| compound | space group | case | functional | remark | result |
|---|---|---|---|---|---|
| Zn2PbO4 | Fd-3m | - | SevenNet-0+D3(BJ) (machine-learned potential) | - | volume 12.6 Å³ per atom |
| Cd₂Zn₂S₃Se | P3m1, No. 156 | (0001)-plane biaxial strain: +3%, cell clamped out of plane | PET-OMAD-S (machine-learned potential) | without LO-TO splitting | highest zone-center phonon 309 cm⁻¹ |
| LiCAF | P312, No. 149 | - | PW91 | - | formation energy -3.73 eV per atom |
| ZrSi₂N₄ | P2₁/m, No. 11 | - | GFN1-xTB (tight binding) | doubtful | electron effective mass 5.23 electron masses |